According to r2SCAN on HSE06 geometries, Re incorporated on the Al sublattice in 2H-AlN (charge -1, spin 5/2, about C3v symmetry, nucleus: Al with 4 N at 1.88 to 1.90 Å, 5.3 Å from the atom with the most spin, mean of 6 alike) (remark: the isotropic part lacks core polarization) has a ²⁷Al isotropic hyperfine coupling constant of 1.71 MHz and an axial part b of the aluminum-27 hyperfine interaction (A∥ = A_iso + 2b) of 0.20 MHz.